With r²SCAN+rVV10, we obtain for the ligand transfer F* + SiCl2(CH3)2 → Cl* + SiFCl(CH3)2, which hands Cl to the added Zn atom (originally bonded to 5 F) on (110) ZnF₂ with one additional ZnF₂ unit (lateral cell area of 1.65 nm²) a Bader charge on the reacting Zn atom in the transition state of 1.46 e, a Bader charge on the reacting F atom in the transition state of -0.80 e, a Bader charge on the reacting Si atom in the transition state of 2.92 e and a Bader charge on the reacting Cl atom in the transition state of -0.70 e.